Formula & Space group & Case & Theory & Polarization-dependent absorption edge shift including spin-orbit effects [eV] & Absorption coefficient α at λ = 589 nm (SOC included) [per μm] & Upper limit of solar power conversion efficiency (PCE) for a 500 nm film with SOC included [%] & High-frequency dielectric constant in the independent-particle approximation with spin-orbit coupling \\
\hline
cesium antimony bromide & P3̄m1 & gap: HSE06, wavelength: 589, thickness: 500 & r2SCAN with spin-orbit coupling, by independent particles and with the shift to HSE06's gap & 0.09 & 0 & 13.8 & 4.54 \\